Computed values

When TiS₂ [P6₃/mmc, #194] (-1.5% axial strain along [0001] at fixed cross-section) is calculated with LDA (remark: without LO-TO splitting), the top optical phonon is 405 cm-1.
When SnAl₂HfO₆ [P4/mmm, #123] is calculated with r²SCAN+rVV10, the bulk modulus is 219 GPa.
We ran GFN1-xTB (tight binding) on ordered W₀.₅Mo₀.₅Se₂ [P6̄m2, #187] (ε_biax = +0.8% in the (0001) plane) and found that its hole mass (harmonic mean over directions) is 0.640 m_e, its energy relative to the unstrained cell is 1.389 meV/atom and its mean in-plane stress, positive in tension is 1.394 GPa.
When a sheet of WO2 is calculated with GGA-PBEsol, the ionization energy is 6.3 eV.